DFT results

Q: What does r2SCAN+D3(BJ) give for C4H6AuF6N2P (space group #205) (remark: doubtful)?
A: The orientationally averaged effective hole mass (harmonic average) is 4.562 mₑ.

Q: What does optB86b-vdW give for SSeZr (space group #31)?
A: The orientationally averaged effective hole mass (harmonic average) is 0.311 mₑ.

Task: estimate the PET-OMAD-S (machine-learned potential) result for AlInLuZr (space group #99).
Answer: compression modulus 82 GPa

Task: estimate the SevenNet-0 (machine-learned potential) result for O16SeSr2TeV4 (space group #12).
Answer: cell volume per atom 16.0 Å³/atom

Q: What does DFT-PBEsol give for La2FeScSe6 (space group Fm-3m) (at 1 GPa)?
A: The calculated E_gap is 0.00 eV.

Q: What does PET-OMAD-S (machine-learned potential) give for Be2Cd3Se5 (space group #44)?
A: The lowest optical phonon frequency at Γ (imaginary shown as negative) is 38.55 1/cm.

Task: estimate the rev-vdW-DF2 result for aluminium oxybromide (space group #59) (remark: doubtful).
Answer: orientationally averaged effective hole mass (harmonic average) 1.080 mₑ

Task: estimate the MACE-MPA-0 (machine-learned potential) result for AgCu2Fe (space group #119).
Answer: lowest optical phonon frequency at Γ (imaginary shown as negative) 113.5 1/cm

Task: estimate the SevenNet-l3i5 (machine-learned potential) result for HgSc2Zr (space group P4/mmm).
Answer: lowest optical phonon frequency at Γ (imaginary shown as negative) 33.05 1/cm

Q: What does HSE06+D3(BJ) give for C8H6N2O2Se4 (space group P-1) (+1.6% biaxial strain in the (100) plane, other dimensions held) (remark: doubtful)?
A: The electron effective mass is 0.81 mₑ.

Task: estimate the DFT-HSE06 result for ClFH8N2 (space group #216) (at a pressure of 7.5 GPa).
Answer: electron effective mass 0.43 mₑ

Q: What does DFT-r2SCAN give for Cd3Mg3SSe5 (space group Cm)?
A: The formation energy per atom is -1.12 eV atom⁻¹.